DFT results

| Crystal | Space group | System | Functional | Remark | Result | measured |
|---|---|---|---|---|---|---|
| B1 Te1 | R-3m | - | PET-OMat-S+D3(BJ) (machine-learned potential) | - | mean lattice thermal conductivity at 300 K 39.60 W/(m K); lattice thermal conductivity across the c axis at 300 K 57.95 W/(m K); lattice thermal conductivity along the c axis at 300 K 2.896 W/(m K); mean lattice thermal conductivity at 300 K with a single isotope of each element 55.48 W/(m K) | - |
| Al1 As3 Ga2 | P3m1 | under an applied pressure of 4 GPa | LDA (VWN) | - | calculated smallest direct gap 0.892 eV | - |
| Al4 S7 Sr1 | C2/c | - | optPBE-vdW | - | electron effective mass 0.32 m_e | - |
| Ge3 Si4 Sn1 | Cm | (001)-plane biaxial strain: -1% | r2SCAN | without LO-TO splitting | highest zone-center phonon 504 cm-1 | - |
| 3R-tungsten disulphide | R3m | [1-100] axis strained uniaxially by +2.4% | DSH | - | calculated smallest direct gap 2.239 eV | unstrained WS2 (3R, R3m): smallest direct gap 2.06 eV (77 K, A exciton transition energy, exciton binding not added) |
| hafnium disulphide | R-3m | - | r2SCAN+D3(BJ)-ATM | - | energy relative to the octahedral (1T) structure 6.02 meV/atom | - |
| HfW | Fd-3m | - | PBEsol | - | lattice constant a 6.571 Å; density 16.97 g/cm³; mean distance to the nearest neighbour 2.845 Å | - |
| Ca2 Cl3 I3 In2 | Cm | - | PBEsol | - | mean electronic relative permittivity 4.647; long-wavelength refractive index (mean over directions) 2.156 | - |